DFT results

formula  symmetry  system  functional  result
hexagonal tungsten mononitride (WN)  P6₃mc, #186  -  PBEsol  DOS within ~0.2 eV of E_F 0.660 states/eV per atom; mean Fermi velocity ⟨v_F⟩ 4.059 10⁵ m/s
tetragonal VZr₂MoN₄  P4mm, #99  in the HfZr₂VN₄ lattice  PBE  DOS within ~0.2 eV of E_F 0.642 states/eV per atom; electron spin polarization in an energy window around E_F 14.57 %; largest local spin magnetic moment μ_spin 1.457 μB